Simulation summary

When an atomically thin sheet of Nb$_{2}$CSTe (space group P3m1) (1-layer-thick film) is calculated with rVV10 (remark: doubtful), the workfunction is 5.88 eV.
We ran DFT-PBEsol on a (010) slab of NbRhNi (space group Amm2) (film 5.4 angstroms in thickness) (remark: doubtful: the cell's symmetry or starting geometry may have kept it from a lower structure) and found that its workfunction is 4.49 eV.
We ran DFT-HSE06 on a (100) slab of CaBiS$_{2}$Cl (space group C2/m) (film 6.6 angstroms in thickness) and found that its calculated direct gap E$_{g}$,dir is 2.223 eV.
We ran optPBE-vdW on Bi substituting for Se (site 3 of 5) in Cd7ZnSe5Te3 (space group P3m1) (1 in 15) (remark: doubtful) and found that its M$_{tot}$ per cell is 0.413 μ_B and its largest local spin magnetic moment μ$_{spin}$ is 0.098 μ_B.
We ran vdW-DF-cx on a Fe-for-Nb substitution in ordered Ta$_{0.5}$Nb$_{0.5}$MoS$_{4}$ (space group Pmm2) (site fraction 1/4) (remark: doubtful: it includes the strain energy of another functional's geometry) and found that its energy of substitution is 1.42 eV.
When an Ir-for-Mg substitution in wurtz-stannite MgCu$_{2}$SiS$_{4}$ (site fraction 1/4) is calculated with DFT-HSE06, the energy of substitution is 4.60 eV.
We ran DFT-r2SCAN on a neutral Ir-site vacancy (site 2 of 3) in FeIr$_{5}$ (space group Cmmm) (simulation box of 48 atoms) and found that its N(E) within ~0.4 eV of E$_{F}$ is 0.938 states/eV per atom, its degree of spin polarisation around E$_{F}$ is 2.10 %, its M$_{tot}$ per cell is 0.975 μ_B and its largest local spin magnetic moment μ$_{spin}$ is 3.312 μ_B.
When a (110) slab of Fe$_{2}$CoPtB$_{2}$ (space group Fmm2) (film 3.7 angstroms in thickness) is calculated with HISS, the calculated band gap is 0.00 eV.
We ran DFT (LDA) on a Si-for-Al substitution (14-fold site) in NpFe$_{4}$Al$_{8}$ (space group I4/mmm) (6.25% Si doping) and found that its N(E) within ~0.4 eV of E$_{F}$ is 1.229 states/eV per atom, its degree of spin polarisation around E$_{F}$ is 10.69 %, its M$_{tot}$ per cell is 12.25 μ_B and its largest local spin magnetic moment μ$_{spin}$ is 3.283 μ_B.
When a neutral Pt vacancy (site 2 of 3) in TaRh6Pt5 (space group Cmmm) (36-atom cell) is calculated with OFR2, the N(E) within ~0.4 eV of E$_{F}$ is 1.162 states/eV per atom.
We ran r²SCAN+rVV10 on a (110) slab of AgAuPdSn (space group F$\bar{4}$3m) (film 9.2 angstroms in thickness) (remark: doubtful: the cells may differ in a second way, such as a distortion that only some of them made, so their differences needn't come from the stated change) and found that its surface energy σ is 1.01 J m-2.
When the (11-20) surface of SrIrZnSn (space group R3m) (4.4 Å film) is calculated with DFT-PBEsol (remark: doubtful), the N(E) within ~0.2 eV of E$_{F}$ is 0.537 states/eV per atom.